Calculated properties

MACE-MPA-0 (machine-learned potential) predicts that MoSi2-type Ti2Pd [I4/mmm] (+0.75% biaxial strain in the (001) plane) has a softest optical mode frequency at q = 0 (negative if unstable) of 153.0 cm⁻¹.